DFT results

## α-caesium chloride in Pm-3m, cubic, ε_biax = +0.5% in the (001) plane
GW (G0W0 from PBE) results
calculated band gap: 7.43 eV
measured: unstrained CsCl (Pm-3m): band gap 8.3 eV